Computed values

gaseous HfHCl2⁺ (singlet, cation of: dichlorohydridohafnium) was studied in ωB97X-D3(BJ), where its energy of zero-point vibrations equals 0.232 eV.

Within transition-state theory on optB88-vdW//r2SCAN+rVV10, TiCl4 adsorbed on a full inhibitor layer of aniline (bound by aniline → C6H6N* + ½ H2; 1.9 per nm²), less one molecule per cell, on bare Ru(0001) surface (1.57 nm² of surface per supercell) (remark: not checked against measurements; with estimated vibrations) is found to have an activation energy for molecular desorption from the Arrhenius equation at 250 °C of 2.87 eV, a common logarithm of k_des in s⁻¹ for the molecularly adsorbed species leaving intact at 150 °C of -16.7, a common logarithm of k_des in s⁻¹ for the molecularly adsorbed species leaving intact at 250 °C of -10.1 and a common logarithm of k_des in s⁻¹ for the molecularly adsorbed species leaving intact at 350 °C of -5.7.

Within harmonic transition-state theory on optB88-vdW//rev-vdW-DF2, SiH₂I₂(ads) → SiH₂I(ads) + I(ads) on the Cu(111) surface (remark: the same calculation in rev-vdW-DF2 missed its lab check on barriers; it probably has a faster way to split) is found to have a 300 °C reverse rate constant per site at unit coverages, log10(k/s⁻¹) of 11.3 and a common logarithm of the reaction probability per molecule striking the surface from the gas at 300 °C of 0.0.

the gas-phase dissociation Ge(allyl)Cl3⁻ → GeCl3⁻ + allyl was studied in ωB97M-V//ωB97X-D3(BJ) (remark: not checked against measurements), where its reaction energy for dissociation at 0 K equals 0.16 eV.

Within PBE0-D3(BJ)//ωB97X-D3(BJ), gaseous Ru(CO)3(thf) (name: tricarbonyl(tetrahydrofuran)ruthenium) (remark: not checked against measurements) is found to have a vertical IP of 7.45 eV, an adiabatic ionization energy of 6.59 eV, an EA (vertical) of 0.35 eV, an AEA of 0.81 eV and an anion VDE of 1.89 eV.

Within PBE0-D3(BJ)//ωB97X-D3(BJ), the process e⁻ + InCl(NH₂)₂ → InCl(NH₂)⁻ + NH₂ (DEA, gas phase) (remark: not checked against measurements) is found to have a thermochemical threshold Eth(0 K) of 0.39 eV.

Within LAK on r2SCAN geometries, an In atom (bonded to 5 O; 3.83 Å from the defect) at interstitial H (charge -1; as a hydroxyl; nearest metals Ga at 2.4 Å, In at 2.5 Å, Zn at 2.5 Å, In at 2.8 Å and In at 2.8 Å) in a-InGaZnO₄ (cooling rate 270 K/ps) (remark: such values missed their lab check, which had only other elements; a learned potential made the glass; metals trap two of the electrons, and in HSE06 such forms are almost never as stable as charge +1; includes a lasting rearrangement of the glass) is found to have a nuclear quadrupole interaction constant C_Q(¹¹⁵In) of 245 MHz.

Within r²SCAN, an O atom (bonded to 3 Ga; 2.50 Å from the defect) at an O vacancy holding one H (charge -1; as H on metal; the missing O was bonded to 2 In and 1 Ga; nearest metals Ga at 1.5 Å, In at 2.0 Å, In at 2.4 Å, Ga at 3.0 Å and Ga at 3.4 Å) in amorphous In-Ga-O with In:Ga = 1:2 (remark: such values missed their lab check; a learned potential made the glass; metals trap two of the electrons, and in HSE06 such forms are almost never as stable as charge +1) is found to have a nuclear quadrupole coupling constant C_Q of ¹⁷O of 6.23 MHz and an asymmetry parameter η of the electric field gradient tensor of 0.08.

Within HSE06 on r2SCAN+rVV10 geometries, Ca-doped monoclinic HfO₂ (P21/c) with Ca on 3.12% of cation sites and charge-compensating vacancies on 1.56% of O sites (epitaxially strained to the (001) plane of the polar phase at 0% biaxial strain, in its own lowest-energy orientation, single Hf₃₁CaO₆₃ SQS) (remark: not checked against measurements) is found to have a total energy relative to the ferroelectric orthorhombic (Pca2_1) film of -51.6 meV per formula unit.

Within r2SCAN+rVV10, SnCl2 adsorbed on hydroxylated α-Al2O3(0001), with 15.3 bridging OH per nm² (coverage 0.73 per nm², intact) is found to have a surface deformation energy of 1.25 eV, an adsorbate distortion energy of 0.61 eV, an E_int between the deformed adsorbate and surface of -3.84 eV, a dispersion component of the adsorption energy from the nonlocal correlation functional of -0.39 eV, a zero-point vibrational energy difference upon adsorption of 0.02 eV and a highest-frequency harmonic mode of the adsorbate of 228 cm-1.

An O atom (bonded to 3 In and 1 Ga; 3.73 Å from the defect) at interstitial H (charge -1; as a hydroxyl; nearest metals Zn at 2.4 Å, Zn at 2.5 Å, In at 2.8 Å, In at 2.9 Å and In at 2.9 Å) in a-In–Ga–Zn–O with cation ratio In:Ga:Zn = 2:2:1 was studied in LAK on r2SCAN geometries (remark: such values missed their lab check; a learned potential made the glass; metals trap two of the electrons, and in HSE06 such forms are almost never as stable as charge +1; includes a lasting rearrangement of the glass), where its nuclear quadrupole coupling constant C_Q of ¹⁷O equals 1.04 MHz.

Within rev-vdW-DF2, the reaction HCOOH* → HCOO* + H* on Mo(110) precovered with 10.7 F per nm² (1.12 nm² cell) (remark: this method missed its lab check on clean surfaces' barriers; the layer has a lower arrangement that the search missed; the barrier may be too high, as the path starts above the reactants' lowest state) is found to have a transition-state destabilisation relative to the clean surface, both energies referenced to the gas (positive = less stable) of 0.51 eV.

Within scalar-relativistic r2SCAN, an isolated pair of neutral N and Ag atoms (lowest electronic state found, spin-unrestricted) is found to have an expectation value of S² at a separation of 1.6 Å of 2.02, an expectation value of S² at a separation of 1.8 Å of 2.05 and an expectation value of S² at a separation of 2 Å of 2.10.

an N vacancy near the interface of Si3N4 on the polar faces of GaN (1.2 Å into the amorphous Si3N4 from interface 1, the Ga face, (0001), of GaN against Si3N4, at a site bonded to 1 Ga + 2 Si) was studied in HSE06 (remark: one site in one model; a metastable level; the glass itself may hold the carrier; this method missed its lab check), where its E(+2/+1) − EV, with EV of GaN equals 0.56 eV, its trap depth below the GaN conduction band edge, +2/+1 transition equals 2.65 eV, its Et − Ev (+2/+1), a-Si₃N₄ equals 0.06 eV and its separation between the amorphous Si₃N₄ conduction-band edge and the +2/+1 trap level, EC − Et equals 4.38 eV.

Within optB88-vdW//r2SCAN+rVV10, the reaction O-H* + Ru(EtCp)2 → O-Ru(EtCp)* + EtCpH (Ru(EtCp)2 = bis(ethylcyclopentadienyl)ruthenium) on amorphous Ta₂O₅ with 4.7 OH/nm² (1.27 nm² of surface per supercell) (remark: not checked against measurements; one patch of a glass that a learned potential made; the slab has a lower form) is found to have an energy change of reaction from isolated reactants to adsorbed products of -0.39 eV, an overall energy change of reaction from isolated reactants to isolated products of 0.63 eV and an energy of desorption of the volatile product of 1.02 eV.

the reaction CH₃C(O)OOH + Ge(OH)₂(GeH₃)₂ → CH₃COOH + Ge(OH)₂(GeH₃)(OGeH₃) in aqueous solution (purely implicit solvation in pure water, undissociated molecules at 1 M) was studied in ωB97M-V/C-PCM//B3LYP-D4 (remark: checked against only a few measurements), where its ΔG of reaction (25 °C) equals -375.4 kJ mol⁻¹.

The band of the rock of CH3 bonded to N (mixed with the rock of CH3 bonded to C; the lower in wavenumber of 2 such; 5 modes per cell) at the reacting site after the step Si-H* + Hf(NEtMe)4 → Si-Hf(NEtMe)3* + HNEtMe on hydrogen-terminated silicon (100)-(2×1) with one hydrogen atom at each end of every dimer (computational cell 1.2 nm² in area) was studied in r2SCAN+rVV10 (remark: the product may have lower forms), where its harmonic band position averaged over modes with intensities as weights equals 1114 cm-1.

Within B2GP-PLYP-D3(BJ)//ωB97X-D3(BJ), the gas-phase EI fragmentation MoH(CO)₃ + e⁻ → [Mo(CO)₃]⁺ + H + 2e⁻ (remark: not checked against measurements) is found to have a thermochemical threshold Eth(0 K) of 9.76 eV.

Si substituting for Co at the coincidence interface of B20 CoSi(001) with Ti-terminated TiN(111) (one antisite atom per 1.15 nm², matched at 6:15 surface cells, rotated by 0°, TiN strained by 1.5% and -2.4%) was studied in r²SCAN (remark: not checked against measurements; an idealized interface, with no sites tried inside the TiN; the host has moments that may be an artifact; the interface was relaxed in a higher electronic state), where its E_seg at the most stable segregation site, relative to a substitutional site in bulk CoSi (negative if bound) equals -2.04 eV.

The Sn–vacancy pair (SnTi–VTi) in hcp Ti (at the energy minimum of the migration path) was studied in PBEsol (remark: a rival form or path lies close; this method missed its lab check), where its minimum principal component of the elastic dipole tensor (positive = expansive) equals -3.7 eV, its second-largest principal component of the elastic dipole tensor (positive if the defect expands the lattice) equals -1.6 eV and its P1 (elastic dipole principal values ordered P1 ≥ P2 ≥ P3, positive for dilatation of the crystal) equals -1.1 eV.

A suspended (010)-oriented film, 0.73 nm in thickness, of SiTi [Pnma, orthorhombic] (4-layer slab at 300 K, current in the [001] direction) was studied in RPBE on rescaled r2SCAN geometries (remark: not checked against measurements; very sensitive to the Fermi level), where its ballistic Landauer conductance per width equals 2.56 G₀/nm, its specific ballistic conductance Gb/A equals 0.270 ×10¹⁵ S/m², its ballistic conductance per area normalized to the bulk value equals 1.15 and its conductivity normalised by its bulk value at the same constant τ equals 0.653.

Within CCSD(T)//PBE0-D3(BJ), the gas-phase reaction Al(N(CH3)2)2(EtCp) → Al(cyclo[C(CHCH3)CHCHCHCH])(N(CH3)2) + HN(CH3)2 (remark: not checked against measurements) is found to have a ΔrH(298 K) of 229.9 kJ mol⁻¹.

SiH₃(NiPr₂) on H-terminated Si₀.₅Ge₀.₅(100)-(2×1), with one H per dimer atom (adsorbed as the whole molecule, 0.82 per square nanometre) was studied in r2SCAN+rVV10 (remark: not checked against measurements; one random arrangement of the alloy), where its energy of adsorption, negative when adsorption is favorable equals -0.46 eV.

HfCl4 adsorbed on GaN(10-10), with one F on each top Ga and one H on each top N (coverage 1.01 per nm², intact) was studied in r2SCAN+rVV10 (remark: at best metastable, as a reacted form is lower in r2SCAN+rVV10), where its shortest adsorbate–surface Hf–F distance equals 2.26 Å, its shortest H-bond distance r(H···Cl), surface N-H donor equals 2.40 Å and its maximum change in Hf–Cl bond length upon adsorption equals 0.138 Å.